Simulation summary

formula; symmetry; case; method; remark; result; measured
BaNi₂Sb₂; I4/mmm; -; BEEF-vdW; -; average DOS within approximately ±0.2 eV of the Fermi level 0.610 states/eV per atom; -
Ta₄Nb₂C₃; P3m1; -; PET-OMat-S (machine-learned potential); -; bulk elastic modulus 225 GPa; -
La₄CoAg₂; C2/m; -; PBEsol; -; "average DOS within approximately ±0.2 eV of the Fermi level 0.915 states/eV per atom; arithmetic mean of the Voigt and Reuss shear moduli 12.84 GPa; isotropic Young's modulus in the Voigt–Reuss–Hill (VRH) scheme 34.87 GPa; νH 0.358; polycrystalline longitudinal sound velocity 2.797 km/s; vt (polycrystal) 1.317 km/s"; -
Fe₆InSi; P-6m2; -; r2SCAN-L; -; "average DOS within approximately ±0.2 eV of the Fermi level 0.609 states/eV per atom; spin polarisation near the Fermi level -24.87 %; maximum local spin moment 2.362 μ_B"; -
CoAu₂Sn₂; P3m1; -; PBEsol; -; "mass per unit volume 12.08 g/cm³; nearest-neighbor distance averaged over all atoms 2.647 Å; lattice constant a 4.430 Å; lattice parameter c 5.584 Å; average first-shell bond length around the Sn site 2.910 Å"; -
Mg₃NbAu₄; P4/mmm; +1% biaxial strain in the (001) plane; revTPSS; doubtful: the k-mesh, or the interpolation on it, may be too coarse; average DOS within approximately ±0.2 eV of the Fermi level 0.418 states/eV per atom; -
CoSnF₆; I4/m; spins ferromagnetic; PBEsol; -; "lattice constant a 5.485 Å; lattice parameter c 7.952 Å; mass per unit volume 4.049 g/cm³; nearest-neighbor distance averaged over all atoms 1.984 Å"; -
ordered La₂Ti₀.₅Zr₀.₅O₅; Amm2; -; PBEsol; -; "strong-absorption onset (α = 10 μm⁻¹) 3.501 eV; spectral reflectance at 589 nm 14.96 %; n at 589 nm 2.261; extinction coefficient at 589 nm 0.000; n at 193 nm 2.166; extinction coefficient at 193 nm 1.211"; -
Nb₆NiPt; Pm-3; -; PBEsol; -; wavenumber of the lowest-lying optical phonon at the Brillouin zone centre (negative if imaginary) 93.61 cm^-1; -
C₂₀H₁₇ClN₂O₄; P1; at 8 GPa; rVV10; doubtful; harmonic mean of the directional hole effective masses 2.109 m_e; -
DyInSe2; R-3m; -; PBEsol; -; "⟨vF⟩ 0.651 10⁵ m/s; spin polarisation near the Fermi level -89.99 %; maximum local spin moment 4.733 μ_B"; -
ordered Mg₀.₂₅Zn₀.₇₅Ni; P4/mmm; on the lattice of MgPd4Zn3; r2SCAN+SOC; -; calculated bandgap 0.00 eV; -
CH4N2Se; Pmc21; -; HSE06+D3; -; atomic volume 12.0 Å3/atom; -
wurtzite GaAs; P63mc; +5.4% shear strain between [0001] and [1-100]; v2-sregTM; -; calculated minimum vertical band gap 0.768 eV; unstrained GaAs (zincblende, F-43m): band gap 1.5 eV
Mn₂Fe₃Co₅; P4/mmm; at 3 GPa; PBEsol; -; atomic volume 10.1 Å3/atom; -
NaLiBeGeSe₄; I-4; -1% uniaxial strain along [001]; PBEsol; -; atomic volume 22.6 Å3/atom; -
chalcopyrite cadmium silicon phosphide; -; -2.4% uniaxial strain along [110], other dimensions held; mTASK; -; effective mass of electrons 0.33 m_e; -
Au₃PO₄; P-43m; -; vdW-DF2; -; average DOS within approximately ±0.2 eV of the Fermi level 0.280 states/eV per atom; -
CuSnZn₂O₄; Imm2; at 2 GPa; rev-vdW-DF2; -; "longest O bond length in the first coordination shell 2.209 Å; (V − V0)/V0 -8.652 %"; -
Co₄Pd₃Ni₃; P3m1; -; SevenNet-l3i5 (machine-learned potential); -; bulk elastic modulus 195 GPa; -
RhCo3N; Pm-3m; -; HSE06; -; "average DOS within approximately ±0.2 eV of the Fermi level 0.191 states/eV per atom; spin polarisation near the Fermi level -77.04 %; maximum local spin moment 2.024 μ_B"; -
ZrNiSi2; Cmcm; -; PBEsol+DMFT; -; "maximum dynamically screened moment of a d shell in the paramagnetic state 0.012 μ_B; largest unscreened (instantaneous) d-shell local moment 0.945 μ_B; mass enhancement factor 1.018"; -
Zr₅NbC₅; C2/m; -0.75% uniaxial strain along [001]; HSEsol; -; atomic volume 13.4 Å3/atom; -
In₄AlP₃Bi₂; I-4m2; -; r2SCANh; -; calculated minimum vertical band gap 0.152 eV; -
C8H6I2N2; Pca21; -; PET-MAD-S 1.6+D3(BJ) (machine-learned potential); without LO-TO splitting; ω_max(Γ) 3485 cm^-1; -
ScZrTaO₆; P4₂nm; at 20 GPa; r2SCAN; -; atomic volume 11.3 Å3/atom; -
ordered CsZnSb₀.₅P₀.₅; P-6m2; P-6m2 order with 50% unlike pairs; PET-OMAD-S (machine-learned potential); -; atomic volume 31.3 Å3/atom; -
Zr4MnPd3; P4/mmm; -; PET-OMat-S (machine-learned potential); -; "elastic modulus C44 35.98 GPa; νH 0.409; polycrystalline longitudinal sound velocity 4.461 km/s; vt (polycrystal) 1.749 km/s; θD^el 224.9 K"; -
V5S8; C2/m; +1.5% biaxial strain in the (100) plane; TM; -; net magnetic moment μ 0.68 μB per atom; -
CsIBr₆; P-1; started as P1; HSE06; doubtful: it relaxed to a cell whose proportions differ from the given one's by over 8%; calculated bandgap 3.02 eV; -
C₆Br₄O₆Ru₂; C2/m; at 2 GPa; GW (G0W0 from HSE06); -; calculated bandgap 4.93 eV; -
Ta2GaCl6; C2/m; -1% biaxial strain in the (001) plane; r2SCAN+rVV10; -; "average DOS within approximately ±0.2 eV of the Fermi level 0.109 states/eV per atom; energy relative to the unstrained structure 1.556 meV atom⁻¹; average in-plane normal stress (+ tensile, − compressive) -0.857 GPa"; -